Computed values

## clean W(110), S atom (in C6H5S; bonded to C, and to 3 W of the surface) of reacted PhSH (split into C6H5S (on W) and H (on W)), adsorbate coverage of 0.88 per nm²
r2SCAN+rVV10 results
remark: other products may be lower
interatomic distance between bonded S and C atoms: 1.83 Å
shortest S(adsorbate)–W(surface) bond length: 2.49 Å
d_max(S–W_surf): 2.52 Å
height relative to the topmost heavy atom of the surface before adsorption: 1.9 Å

## SiO2 (amorphous, 4.1 surface OH per nm²), S atom (in C2H5S; bonded to C, and to Si of the surface) of the adsorbed product of the step OH* + EtSH → SEt* + H2O, adsorbate coverage of 0.69 per nm²
r2SCAN+rVV10 results
remark: one small patch, and a learned potential made the glass; the surface is metastable, as it has a lower form; the product may have lower forms
interatomic distance between bonded S and C atoms: 1.85 Å
S(adsorbate)-Si(surface) bond distance: 2.10 Å
height relative to the topmost heavy atom of the surface before adsorption: 0.0 Å

## bare Rh(111), S atom (in C4H9S; bonded to C, and to 3 Rh of the surface) of reacted BuSH (split into C4H9S (on Rh) and H (on Rh)), coverage 1.01 per nm²
r2SCAN+rVV10 results
remark: other products may be lower
interatomic distance between bonded S and C atoms: 1.85 Å
shortest S(adsorbate)–Rh(surface) bond length: 2.22 Å
d_max(S–Rh_surf): 2.24 Å
height relative to the topmost heavy atom of the surface before adsorption: 1.6 Å

## bare (100)-oriented silicon surface with asymmetric dimers in a primitive (2×2) pattern, S atom (bonded to C, and to Si of the surface) of intact adsorbed COS, adsorbate coverage of 0.85 per nm²
r2SCAN+rVV10 results
remark: partly dissociated, with a bond stretched by over 18%
interatomic distance between bonded S and C atoms: 1.86 Å
S(adsorbate)-Si(surface) bond distance: 2.18 Å
height relative to the topmost heavy atom of the surface before adsorption: 1.8 Å

## hydroxylated m-HfO2(-111) slab with 2.3 singly coordinated and 2.3 bridge-bonded OH groups per nm² of surface, S atom (in C2H5S; bonded to C, and to 2 Hf of the surface) of the adsorbed product of the step OH* + EtSH → SEt* + H2O, adsorbate coverage of 0.76 per nm²
r2SCAN+rVV10 results
remark: the product may have lower forms
interatomic distance between bonded S and C atoms: 1.83 Å
shortest S(adsorbate)–Hf(surface) bond length: 2.64 Å
d_max(S–Hf_surf): 2.77 Å
height relative to the topmost heavy atom of the surface before adsorption: 0.3 Å

## MgO with a hydroxylated (111) face carrying bridging OH at an areal density of 13.1 nm⁻², S atom (in C2H5S, which has no bond to the surface; bonded to C) of the adsorbed product of the step OH* + EtSH → SEt* + H2O, adsorbate coverage of 1.09 per nm²
r2SCAN+rVV10 results
remark: the product may have lower forms
interatomic distance between bonded S and C atoms: 1.83 Å
height relative to the topmost heavy atom of the surface before adsorption: 1.2 Å

## bare Mo(110), S atom (in C4H9S; bonded to C, and to 3 Mo of the surface) of reacted BuSH (split into C4H9S (on Mo) and H (on Mo)), coverage 0.89 per nm²
r2SCAN+rVV10 results
remark: other products may be lower
interatomic distance between bonded S and C atoms: 1.86 Å
shortest S(adsorbate)–Mo(surface) bond length: 2.41 Å
d_max(S–Mo_surf): 2.47 Å
height relative to the topmost heavy atom of the surface before adsorption: 1.8 Å